According to r²SCAN, AuIrBa2 (R3m) (+2.4% biaxial strain in the (0001) plane, other dimensions held) has a Fermi velocity averaged over the Fermi surface of 2.129 10⁵ m/s and an average in-plane normal stress (+ tensile, − compressive) of 2.084 GPa.
According to LAK, Si2BGe (C2/m) (on the lattice of Si2CGe) has a Fermi velocity averaged over the Fermi surface of 8.546 10⁵ m/s.
According to rMS-RPBEl, Au2Nb (P6/mmm) (+3% biaxial strain in the (0001) plane, other dimensions held) (remark: doubtful) has a Fermi velocity averaged over the Fermi surface of 5.581 10⁵ m/s.
According to rSCAN, AlPt2Ca (P4/mmm) (remark: doubtful) has a Fermi velocity averaged over the Fermi surface of 4.802 10⁵ m/s.